Formula, Symmetry, Case, Theory, Result
Hf₂TiC₃, "P3̄m1, No. 164", on the lattice of Ta2TiC3, PBEsol, (ρλ)_c 23.72 10⁻¹⁶ Ω m²
Zr2Ag, I4/mmm, -, r2SCAN, (ρλ)_c 15.55 10⁻¹⁶ Ω m²
hexagonal close-packed Lu, -, -, r2SCAN, (ρλ)_c 6.006 10⁻¹⁶ Ω m²
TaHf2C3, P-3m1, on the lattice of TaNb2C3, PBEsol, (ρλ)_c 11.60 10⁻¹⁶ Ω m²
α-Mg, -, -, r2SCAN, (ρλ)_c 9.726 10⁻¹⁶ Ω m²
beta-LiAl, Fd-3m, -3% uniaxial strain along [111], PW91, (ρλ)_c 57.50 10⁻¹⁶ Ω m²; total energy per atom referenced to zero strain 5.405 meV per atom; σ_uniaxial (tensile > 0) -3.912 GPa
silver subfluoride (Ag₂F), -, -, PBEsol, (ρλ)_c 70.06 10⁻¹⁶ Ω m²
PtCuAl₄, "I422, No. 97", -, r2SCAN, (ρλ)_c 10.36 10⁻¹⁶ Ω m²
epsilon-TaN, "P6̄2m, No. 189", at 3 GPa, r2SCAN, (ρλ)_c 39.08 10⁻¹⁶ Ω m²
hexagonal TiB₂, -, -, PBEsol, (ρλ)_c 27.98 10⁻¹⁶ Ω m²
TiTa₂C₃, "P3̄m1, No. 164", -, PBEsol, (ρλ)_c 8.542 10⁻¹⁶ Ω m²
W3Ta2, R-3m, -, PBEsol, (ρλ)_c 12.03 10⁻¹⁶ Ω m²